Calculated properties

W2GaNaO8 (P2/c) / AMSET without the carriers' screening of phonons (r2SCAN's bands fitted to HSE06's, with spin-orbit coupling) / electron mobility at 900 K (AMSET): 0.0 cm²/(V s) / maximum n-type power factor at 900 K (AMSET): 0.8 μW/(cm K²) / thermoelectric power from AMSET for 10¹⁹ electrons/cm³ at 900 K: -564 uV/K / zT_max (n-type, 900 K, assumed κ_lat): 0.07 / electron mobility μe at 900 K along the second-highest-mobility axis (AMSET): 0.0 cm²/(V s) / intrinsic electron–polar-phonon scattering rate at 900 K: 958.0 per ps